rVV10 run on TaTe3 in P21/m, neutral Ta vacancy (site 1 of 2), 32-atom cell, Ta-rich finished: energy of formation = 1.92 eV
GGA-PBEsol run on VAl5, (10-10) film, about 13 Å thick ({11-20} on the underlying hexagonal axes), with In for the outermost Al finished: net magnetization = 0.13 μB/atom